Simulation summary

Compound	Symmetry	Theory	Elastic modulus c44 [GPa]	Elastic modulus c55 [GPa]	Elastic modulus c66 [GPa]	Elastic modulus c15 [GPa]	Elastic modulus c25 [GPa]	Elastic modulus c35 [GPa]
La8Zn2Si	C2/m	DFT-r2SCAN	21.9	6.8	14.4	-3.4	-2.8	0.9